DFT results

Within r²SCAN, NaTi2Ta2N5 (space group C2/m, No. 12) is found to have a formation enthalpy of -1.40 eV per atom.
CoGe (space group Pnma, No. 62) was studied in r²SCAN, where its formation enthalpy equals -0.10 eV per atom.
Cs2MgSiS4 (space group C2/c) was studied in HSE, where its formation enthalpy equals -1.30 eV per atom.
Within r²SCAN, RhGaAl2 (space group P6_3/mmc, No. 194) is found to have a formation enthalpy of -0.59 eV per atom.